First-principles data

DFT (r2SCAN) predicts that Fe5VSi4 in P4/mmm has a bulk resistivity times mean free path along the axis where the product is largest of 47.9 ×10⁻¹⁶ Ω m² and a transport spin polarisation of 24 %.
DFT (r2SCAN) gives Nb2ZnBa3O9 in P-3m1 an E above hull of 0.0 meV per atom, a cohesive energy (E_coh) of 6.08 eV per atom and a mass per unit volume of 6.50 g/cm³. In experiments on it, the density is 6.511 g/cm³ (1:2 ordered hexagonal perovskite, theoretical density from lattice parameters).